[r²SCAN] tetragonal Ba2Au3Zn4In (space group #115): absolute value of eQV_zz/h at the indium nucleus = 202 MHz, highest In NQR frequency = 33.6 MHz
[r²SCAN] orthorhombic Sr2Pd6AsTe (space group #59): absolute value of eQV_zz/h at the arsenic nucleus = 22.5 MHz, highest As NQR frequency = 12.7 MHz, EFG Vzz (Te) = 11.8 ×10²¹ V/m², asymmetry parameter η of the Te EFG tensor = 0.93